formula & space group & system & experimental value & method & remark & magnetic moment per atom [Bohr magnetons per atom] \\
\hline
RhPd3 & Pmmn & - & - & r2SCAN & doubtful: the run may have ended in a false, metastable or unconverged electronic or spin state & 0.0 \\
C4H12Br4CuN2 & C2/c & at 3 GPa & - & r²SCAN+D4 & - & 0.0 \\
MgFeSn & P4/nmm & 90° spin spiral & - & BLYP & - & 0.0 \\
Ce2AgAuSn2 & P3m1 & in the Ce2AgAuGe2 lattice & - & PBEsol+SOC & - & 0.3 \\
TiCu2Al & P4/mmm & P4/mmm order with 33% unlike pairs & - & r2SCAN & - & 0.2 \\
MnFe11Co4Pd2Ni2 & I4mm & - & - & r2SCAN & - & 2.3 \\
NpAlGa & P63/mmc & - & - & LDA & - & 1.1 \\
PbVF6 & R-3m & - & - & PBEsol & - & 0.1 \\
Fe3Co2Al3 & R3m & at 9 GPa & - & PBEsol & - & 0.4 \\
NpPt2Ge2 & I4/mmm & - & - & HSE06 & not the ground state; doubtful: it relaxed to a cell whose proportions differ from the given one's by over 8% & 0.9 \\
Mn6Te5S & R3 & -0.8% [11-20] uniaxial strain & - & r2SCAN & - & 0.0 \\
NbW2Co4 & I4mm & on the lattice of NbW2Mo4 & - & MS-PBEl & - & 1.2 \\
Fe11Si & Cmmm & at 9 GPa & - & TM & doubtful: the result may owe much to the strain of another method's geometry & 2.0 \\
potassium hypomanganate & I-42m & - & - & TPSS & - & 0.2 \\
bcc iron & Im-3m & (110) in-plane biaxial strain of +1% & unstrained Fe (Im-3m): saturation moment per atom 2.22 μB (bulk) & PBEsol & - & 2.1 \\
manganese aluminum boride MAB phase & - & (001) in-plane biaxial strain of +2.4% & - & LDA & - & 0.2 \\